* bare (110) face of tungsten, reaction Ta(NtBu)(NMe2)3 → C10H26N4Ta* + H* (by C-H scission; Ta(NtBu)(NMe2)3 = (tert-butylimido)tris(dimethylamido)tantalum) at a full inhibitor layer of aniline (bound by aniline → C6H6N* + ½ H2; 2.7 per nm²), A = 1.48 nm², P = 10 Pa: transition-state theory on r2SCAN+rVV10 (remark: not checked against measurements; a product has no bond to the surface, and might desorb; an unconfirmed saddle; assumes that the H is carried off; the inhibitors move aside, over an unknown barrier; with estimated vibrations) log10(net TOF / s⁻¹) at 150 °C, without competing reactions -7.4, log10(net TOF / s⁻¹) at 250 °C, without competing reactions -7.3, log10(net TOF / s⁻¹) at 350 °C, without competing reactions -7.2
* bare Mo(110), reaction C8H17S* + H2 → OctSH + H* at a full inhibitor layer of 1-octanethiol (bound by OctSH → C8H17S* + ½ H2; 5.9 per nm²), 1.54 nm² cell, gas at 10 Pa: transition-state theory on r2SCAN+rVV10 (remark: this method missed its lab check on layers' densities and losses; a higher saddle may lie on the way) log10(net TOF / s⁻¹) at 150 °C, without competing reactions -26.6, log10(net TOF / s⁻¹) at 250 °C, without competing reactions -17.5, log10(net TOF / s⁻¹) at 350 °C, without competing reactions -12.4, log10(net TOF / s⁻¹) at 450 °C, without competing reactions -9.3